| formula | symmetry | case | method | remark | A(⁹¹Zr) principal value (smallest in magnitude) [MHz] | intermediate-magnitude principal value of the ⁹¹Zr hyperfine tensor [MHz] | A(⁹¹Zr) principal value (largest in magnitude) [MHz] |
|---|---|---|---|---|---|---|---|
| ordered Hf₀.₅Zr₀.₅O₂ | No. 7 | defect pair of a vacancy on the O sublattice and a C-for-O substitution, polar orthorhombic phase, Hf and Zr in alternate (001) planes, charge +1, spin 1/2, on the O site with 2 Hf and 2 Zr at a mean 2.19 Å and the O site with 2 Hf and 2 Zr at a mean 2.19 Å, about C1 symmetry, nucleus: Zr with 6 O at 2.06 to 2.37 Å and 1 C at 2.45 Å, 2.45 Å from the atom with the most spin | hybrid DFT (HSE06) | this charge is never the stable one; the isotropic part is numerically unsure by about 3 MHz; the isotropic part lacks core polarization | -13.1 | -14.0 | -37.5 |
| monoclinic ZrO₂ | - | interstitial C atom, charge +1, spin 1/2, about C1 symmetry, nucleus: Zr with 7 O at 2.08 to 2.24 Å and 1 C at 2.39 Å, 2.39 Å from the atom with the most spin | hybrid DFT (HSE06) | this charge is never the stable one; the isotropic part is numerically unsure by about 3 MHz; the isotropic part lacks core polarization | 13.7 | 28.8 | 32.5 |